When Ni₂La₃S₆ (I4/mmm) (+2.4% biaxial strain in the (001) plane) is calculated with DFT-LDA, the computed band-gap energy is 0.00 eV.
When In₂Sc₂P₃F₃ (C2) (+1.5% uniaxial strain along [010]) is calculated with DFT (PBEsol), the computed smallest direct gap is 0.472 eV.
We ran DFT (PBEsol) on NaKRbSb (P-3m1) and found that its B0 is 14 GPa.
When La4Zn4InSn3 (Pm) is calculated with PET-OMat-S (machine-learned potential), the atomic volume is 25.8 Å³ per atom.